First-principles data

When La2RuAuN [P4/mmm] is calculated with r²SCAN, the unscreened free-carrier plasma energy ħω_p is 4.39 eV, the minimum Drude plasma frequency over polarization directions is 4.30 eV, the lowest plasmon energy is 11.77 eV, the plasmonic quality factor −ε$_{1}$/ε$_{2}$ at 633 nm is 0.23, the fraction of incident sunlight absorbed by an opaque specimen is 43 % and the T$_{vis}$ of a 10 nm film is 30 %. When NbVB$_{4}$ [Immm, no. 71] is calculated with r²SCAN, the unscreened free-carrier plasma energy ħω_p is 4.85 eV, the lowest plasmon energy is 23.50 eV, the plasmonic quality factor −ε$_{1}$/ε$_{2}$ at 633 nm is 0.78, the fraction of incident sunlight absorbed by an opaque specimen is 32 %, the T$_{vis}$ of a 10 nm film is 29 % and the average interband ε₂ between 800 and 2500 nm is 66.